{"formula": "am-SiO2 with a surface OH concentration of 4.1 per nm²", "case": "C atom (in C2H5OSi; bonded to 2 H, O and C) of the adsorbed product of the step O-H* + (O)2Si(OEt)2* → (O)3Si(OEt)* + EtOH (earlier: Si(OEt)4 binds at O-H and loses OEt as EtOH, then the grafted group loses OEt as EtOH to another O-H), adsorbed at an areal density of 0.69/nm²", "xc": "HSE06 ΔSCF on r2SCAN+rVV10 geometries", "remark": "its lab check passed, but had no case like this; one small patch, and a learned potential made the glass; the surface is metastable, as it has a lower form; the product may have lower forms", "core-level C 1s binding energy (from the vacuum level of the adsorbate-free surface, calibrated to one measured line) [eV]": 292.06}
{"formula": "m-HfO2", "case": "Ni interstitial defect (Ni_i), net spin moment: 0 μB for charge 0, 1 μB for charge -1", "xc": "hybrid DFT (HSE06)", "remark": "one charge is never the lowest (negative U); from an extrapolated curve; such barriers missed their lab check, and real ones can be far lower", "Marcus capture barrier (electron capture at charge 0) [eV]": 0.12}